amorphous mixed oxide of indium, gallium and zinc in the atomic proportions 1:1:2, O atom (bonded to 1 Ga and 2 Zn; 3.43 Å from the defect) at an O vacancy (charge 0; the missing O was bonded to 2 In and 2 Zn; nearest metals Zn at 1.7 Å, In at 1.8 Å, In at 2.5 Å, Zn at 2.6 Å and Zn at 3.5 Å); LAK on r²SCAN geometries (remark: such values missed their lab check; a learned potential made the glass); C_Q(¹⁷O) 4.44 MHz
zirconium disilicide (Cmcm, No. 63); RPBE + defect scattering theory (remark: not checked against measurements); Δρ_0 per at.% excess Si, Zr-vacancy-compensated, dilute limit 61.0 uOhm cm